We ran ωB97M-V//ωB97X-D3(BJ) on gaseous Fe(SiH3)(CO)2 (name: dicarbonyl(silyl)iron) (remark: not checked against measurements; a ground state's spin is unsure; spin-contaminated) and found that its adiabatic IE with rearrangement upon ionization is 7.06 eV.
When gaseous Cu(MeCp)2 (name: bis(methylcyclopentadienyl)copper) is calculated with r2SCAN-D4//ωB97X-D3(BJ) (remark: not checked against measurements; a ground state's spin is unsure), the AIE is 6.27 eV.
When gaseous MoOCl2(thf) (name: dichlorooxo(tetrahydrofuran)molybdenum) is calculated with ωB97M-V//ωB97X-D3(BJ) (remark: not checked against measurements; a ground state's spin is unsure), the AIE is 7.29 eV.
When gaseous VCl3(NEt2) (name: trichloro(diethylamido)vanadium) is calculated with ωB97M-V//ωB97X-D3(BJ) (remark: not checked against measurements; the double hybrid and the other functionals disagree; the ion is at best metastable), the AIE is 8.42 eV.
We ran ωB97M-V//ωB97X-D3(BJ) on gaseous P(NH2)(OtBu) (name: amido(tert-butoxo)phosphorus) (remark: not checked against measurements) and found that its AIE is 5.76 eV.
We ran ωB97M-V//ωB97X-D3(BJ) on gaseous W(CO)3(py) (name: tricarbonyl(pyridine)tungsten) (remark: not checked against measurements) and found that its AIE is 6.53 eV.
When gaseous Se(tBu)2 (name: bis(tert-butyl)selenium) is calculated with PBE0-D3(BJ)//ωB97X-D3(BJ) (remark: not checked against measurements), the AIE is 7.53 eV.
When gaseous CoCp(vtms) (name: (cyclopentadienyl)(vinyltrimethylsilane)cobalt) is calculated with B2GP-PLYP-D3(BJ)//ωB97X-D3(BJ) (remark: not checked against measurements; spin-contaminated; a ground state's spin is unsure), the AIE is 6.39 eV.
When gaseous Pt(vtms)(CO) (name: carbonyl(vinyltrimethylsilane)platinum) is calculated with ωB97M-V//ωB97X-D3(BJ) (remark: not checked against measurements), the AIE is 7.79 eV.
When gaseous La(tBu)2 (name: bis(tert-butyl)lanthanum) is calculated with ωB97M-V//ωB97X-D3(BJ) (remark: not checked against measurements), the AIE is 4.42 eV.
We ran r2SCAN-D4//ωB97X-D3(BJ) on gaseous MoF5(SMe) (name: pentafluoro(methanethiolato)molybdenum) (remark: not checked against measurements; the ion is at best metastable) and found that its AIE is 9.50 eV.
When gaseous ZrH(iPr)2 (name: hydridodiisopropylzirconium) is calculated with ωB97M-V//ωB97X-D3(BJ) (remark: not checked against measurements), the adiabatic IE with rearrangement upon ionization is 5.20 eV.
We ran ωB97M-V//ωB97X-D3(BJ) on gaseous SeCl(NMe2) (name: chloro(dimethylamido)selenium) (remark: not checked against measurements; the ion is at best metastable) and found that its AIE is 8.15 eV.
When gaseous AsMe(OSiMe3) (name: methyl(trimethylsiloxo)arsenic) is calculated with ωB97M-V//ωB97X-D3(BJ) (remark: not checked against measurements), the AIE is 7.06 eV.